Sc2SbO (Pmmn) was studied in linear response in r²SCAN, where its λe-ph equals 0.378. Within linear response in r²SCAN, monoclinic Ti3ON (#12) (spin-orbit: if heavy) is found to have a λe-ph of 0.63. Within linear response in r²SCAN, cubic Ti2C is found to have a λe-ph of 0.18. Within linear response in r²SCAN, BaRh2Zn3 (Cmcm) is found to have a λe-ph of 0.41. NaCl-type YSe was studied in linear response in PBEsol, where its λe-ph equals 0.73. Within linear response in r²SCAN, tetragonal Ti4NbC4 (#87) is found to have a λe-ph of 0.47. Sc3As2Se (Immm) was studied in linear response in r²SCAN, where its λe-ph equals 0.21. tetragonal CaGaN (#129) was studied in linear response in r²SCAN, where its λe-ph equals 0.29. Within linear response in r²SCAN, Ti2InC MAX phase is found to have a λe-ph of 0.134. Within linear response in r²SCAN, trigonal NbMoGaC (#164) is found to have a λe-ph of 0.72. rhombohedral Li3Sc5O8 (#166) was studied in linear response in r²SCAN, where its λe-ph equals 0.54. orthorhombic La2Ni2Cd3 (#65) was studied in linear response in r²SCAN, where its λe-ph equals 0.69. Within linear response in r²SCAN, orthorhombic Nb6Mo5Ru (#71) is found to have a λe-ph of 0.30. Within linear response in PBEsol, monoclinic La7Rh5 (#8) is found to have a λe-ph of 0.64. orthorhombic YCu2 (#74) was studied in linear response in r²SCAN, where its λe-ph equals 0.50. Within linear response in r²SCAN, tetragonal Zr3Ru (#123) is found to have a λe-ph of 0.59. Within linear response in PBEsol, Zr2TcRu (Fm-3m) is found to have a λe-ph of 0.18. Within linear response in r²SCAN, hexagonal ErMgAg (#189) is found to have a λe-ph of 0.43. Within linear response in r²SCAN, ZrAs2 (Pnma) is found to have a λe-ph of 0.15. cubic Dy4PdGa12 (#229) was studied in linear response in r²SCAN, where its λe-ph equals 0.29. Within linear response in r²SCAN, orthorhombic Y5AsS4 (#71) is found to have a λe-ph of 0.56. Within linear response in PBEsol, orthorhombic Sr3Cu2Si3 (#38) is found to have a λe-ph of 0.54. Within linear response in r²SCAN, orthorhombic ErNiRu (#74) is found to have a λe-ph of 0.44. Within linear response in r²SCAN, orthorhombic Hf4AlC2 (#63) is found to have a λe-ph of 0.35. tetragonal RuRh8 (#139) was studied in linear response in r²SCAN, where its λe-ph equals 0.352. Within linear response in r²SCAN, Mg2Pd5Sb (Pbam) is found to have a λe-ph of 0.28. Within linear response in r²SCAN, Ni7Ge3 (C2/m) is found to have a λe-ph of 0.28. Within linear response in PBEsol, WCoB (Pnma) is found to have a λe-ph of 0.12. monoclinic Ni2PdSi4 (#12) (spin-orbit: if heavy) was studied in linear response in r²SCAN, where its λe-ph equals 0.30. tetragonal RbRhP (#129) was studied in linear response in r²SCAN, where its λe-ph equals 0.25. tetragonal Sc2MgSi2 (#127) was studied in linear response in r²SCAN, where its λe-ph equals 0.20. Within linear response in r²SCAN, monoclinic Pd5Si2 (#15) is found to have a λe-ph of 0.385.